Calculated properties

DFT (PBE) run on RhNiCu (I4mm), +2% biaxial strain in the (001) plane, other dimensions held (remark: doubtful) finished: mean in-plane stress (negative in compression) = 7.234 GPa
DFT (PBE) run on delta-molybdenum mononitride (P63mc), +2% biaxial strain in the (0001) plane, other dimensions held finished: mean in-plane stress (negative in compression) = 12.85 GPa
DFT (PBEsol) run on Sc5In2N7 (I4/mmm), -2.25% biaxial strain in the (001) plane finished: mean in-plane stress (negative in compression) = -10.82 GPa
DFT (PBEsol) run on GeSi2N4 (Cc), +2% biaxial strain in the (001) plane, other dimensions held finished: mean in-plane stress (negative in compression) = 10.79 GPa
DFT (PBE) run on Au4Zn (R-3m), -2.4% biaxial strain in the (0001) plane finished: mean in-plane stress (negative in compression) = -5.469 GPa
DFT-LDA run on ordered Mg0.5Zn0.5Se (P63mc), +3.6% biaxial strain in the (0001) plane finished: mean in-plane stress (negative in compression) = 3.375 GPa
r2SCAN meta-GGA run on LaBi3O8 (Cm), +4.5% biaxial strain in the (100) plane finished: mean in-plane stress (negative in compression) = 7.048 GPa
DFT (PBE) run on Hg2ZnTe3 (C2), +1% biaxial strain in the (100) plane finished: mean in-plane stress (negative in compression) = 0.077 GPa
r2SCAN+D3(BJ) run on romarchite (stannous oxide), +2% biaxial strain in the (001) plane, other dimensions held finished: mean in-plane stress (negative in compression) = 3.752 GPa
rev-vdW-DF2 run on tungsten trisulphide (Pm-3m), -1.2% biaxial strain in the (111) plane finished: mean in-plane stress (negative in compression) = -1.415 GPa
DFT (PBEsol) run on AuInSn2 (P4mm), +1.5% biaxial strain in the (001) plane, other dimensions held finished: mean in-plane stress (negative in compression) = 1.988 GPa
PBE+D4 run on AgZn3 (P-6m2), +3.6% biaxial strain in the (0001) plane, other dimensions held finished: mean in-plane stress (negative in compression) = 6.009 GPa
DFT (PBEsol) run on CaCu5 (P6/mmm), -0.5% biaxial strain in the (11-20) plane (remark: doubtful) finished: mean in-plane stress (negative in compression) = -0.740 GPa
DFT (PBEsol) run on RuNiSi2 (P21), -3.6% biaxial strain in the (001) plane, other dimensions held finished: mean in-plane stress (negative in compression) = -24.04 GPa
DFT (PBE) run on ordered Cu2Sb0.5As0.5 (P4mm), +2.25% biaxial strain in the (001) plane (remark: doubtful) finished: mean in-plane stress (negative in compression) = 2.582 GPa
DFT (PBE) run on Ba2ZrSnO6 (Fm-3m), +2% biaxial strain in the (001) plane, other dimensions held finished: mean in-plane stress (negative in compression) = 6.126 GPa
SCAN run on tetragonal PbTiO3 (P4mm), +1% biaxial strain in the (001) plane, other dimensions held finished: mean in-plane stress (negative in compression) = 3.237 GPa
DFT-LDA run on strontium zinc tungstate (P21/c), +2% biaxial strain in the (001) plane finished: mean in-plane stress (negative in compression) = 3.978 GPa
PBE+D3(BJ) run on CuBiSe2 (Pmmn), +0.8% biaxial strain in the (010) plane (remark: doubtful) finished: mean in-plane stress (negative in compression) = 0.684 GPa
DFT (PBE) run on ordered Hf0.75Zr0.25SiS (I4mm), +1.6% biaxial strain in the (100) plane finished: mean in-plane stress (negative in compression) = 3.866 GPa
PBE+SOC run on In5Sn (R32), +2% biaxial strain in the (0001) plane finished: mean in-plane stress (negative in compression) = 0.664 GPa
DFT (PBE) run on Ba3ZrSn2O9 (Cmmm), -2.25% biaxial strain in the (001) plane finished: mean in-plane stress (negative in compression) = -7.491 GPa
DFT (PBEsol) run on Si2CN4 (Aea2), +2.4% biaxial strain in the (001) plane finished: mean in-plane stress (negative in compression) = 9.463 GPa
DFT (PBEsol) run on ordered In0.2Ga0.8As0.4Sb0.6 (I-4m2), +2.4% biaxial strain in the (001) plane finished: mean in-plane stress (negative in compression) = 1.795 GPa